First-principles data

With HISS, we obtain for a free-standing 2D crystal of RhBr3 (rhodium(III) bromide) [C2/m] (1 layer) a CBM effective mass of 1.54 m0.

Calculations on Sr2BiSbO2Te3 [Cm] with PBEsol (remark: doubtful) yield a CBM effective mass of 0.32 m0.

With SCAN+rVV10, we obtain for Mg2Al2S3Te2 [P-3m1] a CBM effective mass of 0.34 m0.

With rev-vdW-DF2, we obtain for BiSeCl (bismuth selenochloride) [Pnma] a CBM effective mass of 0.35 m0.

With PBEsol, we obtain for Cd3 Hg1 S4 Se2 Zn2 [P1] a CBM effective mass of 0.08 m0.

With PBEsol, we obtain for AlSb (aluminum antimonide) [P42/mnm] a CBM effective mass of 0.22 m0. When AlSb (F-43m) is measured, the electron mass is 0.3 m_e (mean value).

With MS-B86bl, we obtain for Cs2 H2 S1 Se1 [P-1] a CBM effective mass of 0.44 m0.

Calculations on ordered PbS0.25Se0.75 [P21/m] with TASK (remark: doubtful) yield a CBM effective mass of 0.19 m0.

With LDA, we obtain for Ga2 Ge2 O7 [P21/c] a CBM effective mass of 0.29 m0.

With TASK, we obtain for Au3 C6 Li2 Na1 [R32] a CBM effective mass of 0.28 m0.

Calculations on Na2LaYTe2S2 [P2/m] with r²SCAN (remark: doubtful) yield a CBM effective mass of 0.50 m0.

Calculations on Mg1 O2 Sr1 [P3121] with PBEsol yield a CBM effective mass of 0.38 m0.

Calculations on SrI2 (strontium iodide) [R-3m] with LDA yield a CBM effective mass of 0.59 m0.

With r²SCAN+D3(BJ), we obtain for TeO3 (tellurium trioxide) [C2/m] a CBM effective mass of 0.46 m0.

With PBEsol, we obtain for Mg4 Nb2 O9 [P-3c1] a CBM effective mass of 1.30 m0.

Calculations on LiLa2TaO6 [R-3] with HSE06 yield a CBM effective mass of 1.57 m0.

With r²SCAN, we obtain for K2 Pt1 Se2 [C2/m] (remark: doubtful) a CBM effective mass of 0.52 m0.

Calculations on a free-standing 2D crystal of Br4 In1 O1 Ta1 [C2] (2 layers) with rVV10 yield a CBM effective mass of 0.47 m0.

Calculations on Cd4 Se5 Te1 Zn2 [Cm] with PBEsol yield a CBM effective mass of 0.06 m0.

With PBEsol, we obtain for ordered Mg0.5Hg0.5S [Cm] a CBM effective mass of 0.15 m0.

Calculations on Ag2HgGeS3Se [Cm] with r²SCAN+SOC yield a CBM effective mass of 0.09 m0.

Calculations on In4 S1 Sb4 Se3 [Cm] with HSE06+D3 yield a CBM effective mass of 0.38 m0.

With rVV10, we obtain for a free-standing 2D crystal of I2 Pd1 Se6 [P-1] (2 layers) a CBM effective mass of 2.17 m0.

Calculations on KGeO6I [P312] with r²SCAN yield a CBM effective mass of 0.63 m0.